Computed values

We ran GGA-PBEsol on W2S5O (C2/m, monoclinic) (remark: doubtful: the cell and its end members may not have kept one structure) and found that its energy of mixing from WO3 and WS3 in the P4/nmm structure is 16.68 meV/atom.

When W2S3O3 (C2/m, monoclinic) is calculated with PET-MAD-S 1.6 (machine-learned potential) (remark: doubtful: the cell and its end members may not have kept one structure), the energy of mixing from WO3 and WS3 in the P4/nmm structure is 5.599 meV/atom.